Simulation summary

According to r²SCAN, a Zn atom (bonded to 5 O; 3.91 Å from the defect) at an O vacancy holding one H (charge +1; as H on metal; the missing O was bonded to 2 In and 1 Ga; nearest metals Ga at 1.8 Å, In at 2.2 Å, In at 3.0 Å, Ga at 3.7 Å and Ga at 3.7 Å) in amorphous InGaZnO4 (remark: not checked against measurements; a learned potential made the glass; without the cell's charged background, about 0.2 eV higher per unit of positive charge; with the core hole its sign may differ) has a Zn 1s XPS binding energy shift (initial-state approximation) referenced to the mean of all Zn sites in the defect-free film of 0.14 eV and a Zn 1s binding energy shift in the initial-state approximation, relative to the same atom without the defect of 0.10 eV.